Calculated properties

Calculations on the gas-phase protolysis WO(NH2)2Cl2 + NH3 → WO(NH2)3Cl + HCl with PBE0-D3(BJ)//ωB97X-D3(BJ) (remark: the same calculation in ωB97M-V missed its lab check on transition metals' reaction enthalpies) yield a reaction enthalpy at 298 K of 32.3 kJ/mol.
With CCSD(T)//ωB97X-D3(BJ), we obtain for the gas-phase insertion TaF5 + SiHCl → Ta(SiHClF)F4 (remark: the same calculation in ωB97M-V missed its lab check on transition metals' reaction enthalpies) a reaction enthalpy at 298 K of -138.8 kJ/mol.
With PW6B95-D3(BJ)//ωB97X-D3(BJ), we obtain for the homogeneous gas reaction in which HfH2(CH3O)2 and BH3 swap ligands to yield HfH3(CH3O) and BH2OCH3 (remark: not checked against measurements) a reaction enthalpy at 298 K of 46.7 kJ/mol.
With r2SCAN-D4//ωB97X-D3(BJ), we obtain for the gas-phase ligand exchange Hf(N(CH3)2)3Cp + AlCl3 → Hf(N(CH3)2)2CpCl + Al(N(CH3)2)Cl2 (remark: not checked against measurements) a reaction enthalpy at 298 K of -64.3 kJ/mol.
Calculations on gas-phase silyl group transfer between RuF5 and SiH2Cl2 producing Ru(SiHCl2)F4 and HF with CCSD(T)//ωB97X-D3(BJ) (remark: not checked against measurements; a species has a lower, rearranged form) yield a reaction enthalpy at 298 K of -181.9 kJ/mol.
With CCSD(T)//ωB97X-D3(BJ), we obtain for the homogeneous gas reaction in which ZrF4 and SiH2Cl2 swap ligands to yield ZrHF3 and SiHCl2F (remark: not checked against measurements) a reaction enthalpy at 298 K of 75.8 kJ/mol.
With CCSD(T)//ωB97X-D3(BJ), we obtain for the gas-phase protolysis MoOCl4 + PH3 → MoO(PH2)Cl3 + HCl (remark: the same calculation in ωB97M-V missed its lab check on transition metals' reaction enthalpies) a reaction enthalpy at 298 K of 22.9 kJ/mol.
Calculations on gas-phase silyl group transfer between MoCl5 and Si2Cl6 producing Mo(SiCl3)Cl4 and SiCl4 with ωB97M-V//ωB97X-D3(BJ) (remark: not checked against measurements; an atom bridges the metal and another atom in the product) yield a reaction enthalpy at 298 K of -58.0 kJ/mol, a Gibbs energy of reaction at 100 °C and 1 bar of -53.3 kJ/mol, a Gibbs energy of reaction at 200 °C and 1 bar of -52.7 kJ/mol, a Gibbs energy of reaction at 300 °C and 1 bar of -52.2 kJ/mol and a Gibbs energy of reaction at 400 °C and 1 bar of -51.9 kJ/mol.
With PBE0-D3(BJ)//ωB97X-D3(BJ), we obtain for the gas-phase ligand exchange Hf(CH3O)4 + SiH2Cl2 → Hf(CH3O)3Cl + SiH2ClOCH3 (remark: not checked against measurements) a reaction enthalpy at 298 K of -50.2 kJ/mol.
Calculations on the protonolysis reaction NiCl2(g) + H2O2(g) → Ni(OOH)Cl(g) + HCl(g) with ωB97M-V//ωB97X-D3(BJ) (remark: this method missed its lab check on transition metals' reaction enthalpies) yield a reaction enthalpy at 298 K of 40.6 kJ/mol, a Gibbs energy of reaction at 100 °C and 1 bar of 39.0 kJ/mol, a Gibbs energy of reaction at 200 °C and 1 bar of 38.3 kJ/mol, a Gibbs energy of reaction at 300 °C and 1 bar of 37.5 kJ/mol and a Gibbs energy of reaction at 400 °C and 1 bar of 36.5 kJ/mol.
Calculations on the gas-phase protolysis Nb(CH3O)5 + HI → Nb(CH3O)4I + CH3OH with ωB97M-V//ωB97X-D3(BJ) (remark: this method missed its lab check on transition metals' reaction enthalpies) yield a reaction enthalpy at 298 K of -27.8 kJ/mol, a Gibbs energy of reaction at 100 °C and 1 bar of -31.3 kJ/mol, a Gibbs energy of reaction at 200 °C and 1 bar of -32.3 kJ/mol, a Gibbs energy of reaction at 300 °C and 1 bar of -33.1 kJ/mol and a Gibbs energy of reaction at 400 °C and 1 bar of -33.8 kJ/mol.
Calculations on the protonolysis reaction VOCl3(g) + H2O2(g) → VO(OOH)Cl2(g) + HCl(g) with PBE0-D3(BJ)//ωB97X-D3(BJ) (remark: the same calculation in ωB97M-V missed its lab check on transition metals' reaction enthalpies) yield a reaction enthalpy at 298 K of -3.4 kJ/mol.